Calculated properties

According to PBEsol, substitutional molybdenum on the aluminum site in wurtzite AlN (net charge: -1, number of unpaired electrons: 4) (remark: rough, as its distortion may be an artifact of one k-point) has a d(Mo–N) to the closest N atom of 2.06 Å, a Mo–N distance to the 2nd nearest N atom of 2.09 Å, a d(Mo–N) for the 3rd nearest N atom of 2.09 Å and an interatomic distance r(Mo–N) to the 4th closest N atom of 2.18 Å.